At the r²SCAN with spin–orbit coupling level, Chevrel-phase YMo6S8 (R-3) (r2SCAN structure) shows a ballistic-limit conductance per cross-sectional area, current crossing the (0001) plane of 0.247 ×10¹⁵ S/m², a ballistic-limit conductance per cross-sectional area, current crossing the (10-10) plane of 0.0938 ×10¹⁵ S/m², a ballistic-limit conductance per cross-sectional area, current crossing the (11-20) plane of 0.0936 ×10¹⁵ S/m² and a ballistic-limit conductance per cross-sectional area, current crossing the (10-11) plane of 0.162 ×10¹⁵ S/m².

According to r²SCAN with spin–orbit coupling, orthorhombic hafnium diphosphide (HfP2) (Pnma, orthorhombic) (r²SCAN meta-GGA geometry, axes labelled c, a, b from longest to shortest) has a ballistic-limit conductance per cross-sectional area, current crossing the (001) plane of 0.0769 ×10¹⁵ S/m², a ballistic-limit conductance per cross-sectional area, current crossing the (100) plane of 0.153 ×10¹⁵ S/m², a ballistic-limit conductance per cross-sectional area, current crossing the (010) plane of 0.119 ×10¹⁵ S/m², a ballistic-limit conductance per cross-sectional area, current crossing the (110) plane of 0.132 ×10¹⁵ S/m², a ballistic-limit conductance per cross-sectional area, current crossing the (101) plane of 0.136 ×10¹⁵ S/m² and a ballistic-limit conductance per cross-sectional area, current crossing the (011) plane of 0.116 ×10¹⁵ S/m².

At the DFT (PBEsol) level, rhombohedral NbBe3 (R-3m, rhombohedral) (r2SCAN-relaxed structure) shows a ballistic-limit conductance per cross-sectional area, current crossing the (0001) plane of 0.327 ×10¹⁵ S/m², a ballistic-limit conductance per cross-sectional area, current crossing the (10-10) plane of 0.418 ×10¹⁵ S/m², a ballistic-limit conductance per cross-sectional area, current crossing the (11-20) plane of 0.414 ×10¹⁵ S/m² and a ballistic-limit conductance per cross-sectional area, current crossing the (10-11) plane of 0.415 ×10¹⁵ S/m².

According to HSE06 hybrid DFT, hexagonal BaAg2 (P6/mmm, hexagonal) (r2SCAN-relaxed structure) has a ballistic-limit conductance per cross-sectional area, current crossing the (0001) plane of 0.236 ×10¹⁵ S/m², a ballistic-limit conductance per cross-sectional area, current crossing the (10-10) plane of 0.357 ×10¹⁵ S/m², a ballistic-limit conductance per cross-sectional area, current crossing the (11-20) plane of 0.358 ×10¹⁵ S/m² and a ballistic-limit conductance per cross-sectional area, current crossing the (10-11) plane of 0.335 ×10¹⁵ S/m².

At the r²SCAN with spin–orbit coupling level, α-hafnium diantimonide (crystal structure from r2SCAN, cell edges c, a, b in order of increasing length) shows a ballistic-limit conductance per cross-sectional area, current crossing the (001) plane of 0.0880 ×10¹⁵ S/m², a ballistic-limit conductance per cross-sectional area, current crossing the (100) plane of 0.0576 ×10¹⁵ S/m², a ballistic-limit conductance per cross-sectional area, current crossing the (010) plane of 0.0977 ×10¹⁵ S/m², a ballistic-limit conductance per cross-sectional area, current crossing the (110) plane of 0.0721 ×10¹⁵ S/m², a ballistic-limit conductance per cross-sectional area, current crossing the (101) plane of 0.0859 ×10¹⁵ S/m² and a ballistic-limit conductance per cross-sectional area, current crossing the (011) plane of 0.0910 ×10¹⁵ S/m².

According to LAK, Mo2C (Pbcn) (r2SCAN structure, axes a < c < b) has a ballistic-limit conductance per cross-sectional area, current crossing the (111) plane of 0.723 ×10¹⁵ S/m².

At the r2SCAN meta-GGA level, orthorhombic ruthenium diboride (relaxed using the r2SCAN functional, a the shortest axis and b the longest) shows a ballistic-limit conductance per cross-sectional area, current crossing the (111) plane of 0.362 ×10¹⁵ S/m².

According to HSE06 hybrid DFT, Zr2SbP (P63/mmc) (r2SCAN structure) has a ballistic-limit conductance per cross-sectional area, current crossing the (0001) plane of 0.158 ×10¹⁵ S/m², a ballistic-limit conductance per cross-sectional area, current crossing the (10-10) plane of 0.196 ×10¹⁵ S/m², a ballistic-limit conductance per cross-sectional area, current crossing the (11-20) plane of 0.200 ×10¹⁵ S/m² and a ballistic-limit conductance per cross-sectional area, current crossing the (10-11) plane of 0.196 ×10¹⁵ S/m².

According to LAK, orthorhombic YAu (Cmcm, orthorhombic) (relaxed using the r2SCAN functional, a the shortest axis and b the longest) has a ballistic-limit conductance per cross-sectional area, current crossing the (001) plane of 0.475 ×10¹⁵ S/m², a ballistic-limit conductance per cross-sectional area, current crossing the (100) plane of 0.472 ×10¹⁵ S/m², a ballistic-limit conductance per cross-sectional area, current crossing the (010) plane of 0.425 ×10¹⁵ S/m², a ballistic-limit conductance per cross-sectional area, current crossing the (110) plane of 0.489 ×10¹⁵ S/m², a ballistic-limit conductance per cross-sectional area, current crossing the (101) plane of 0.516 ×10¹⁵ S/m² and a ballistic-limit conductance per cross-sectional area, current crossing the (011) plane of 0.468 ×10¹⁵ S/m².

At the LAK level, MnP-type palladium monosilicide (remark: not checked against measurements) shows a ballistic-limit conductance per cross-sectional area, current crossing the (001) plane of 0.462 ×10¹⁵ S/m², a ballistic-limit conductance per cross-sectional area, current crossing the (100) plane of 0.619 ×10¹⁵ S/m², a ballistic-limit conductance per cross-sectional area, current crossing the (010) plane of 0.498 ×10¹⁵ S/m², a ballistic-limit conductance per cross-sectional area, current crossing the (110) plane of 0.544 ×10¹⁵ S/m², a ballistic-limit conductance per cross-sectional area, current crossing the (101) plane of 0.587 ×10¹⁵ S/m² and a ballistic-limit conductance per cross-sectional area, current crossing the (011) plane of 0.504 ×10¹⁵ S/m².

According to r2SCAN meta-GGA, delta′-niobium mononitride (P6_3/mmc, hexagonal) (r2SCAN-relaxed structure) has a ballistic-limit conductance per cross-sectional area, current crossing the (0001) plane of 0.336 ×10¹⁵ S/m², a ballistic-limit conductance per cross-sectional area, current crossing the (10-10) plane of 0.267 ×10¹⁵ S/m², a ballistic-limit conductance per cross-sectional area, current crossing the (11-20) plane of 0.274 ×10¹⁵ S/m² and a ballistic-limit conductance per cross-sectional area, current crossing the (10-11) plane of 0.291 ×10¹⁵ S/m².

At the r2SCAN meta-GGA level, cubic Ta3Sn (Pm-3n, cubic) (r2SCAN-relaxed structure) shows a ballistic-limit conductance per cross-sectional area, current crossing the (001) plane of 0.655 ×10¹⁵ S/m², a ballistic-limit conductance per cross-sectional area, current crossing the (110) plane of 0.696 ×10¹⁵ S/m² and a ballistic-limit conductance per cross-sectional area, current crossing the (111) plane of 0.704 ×10¹⁵ S/m².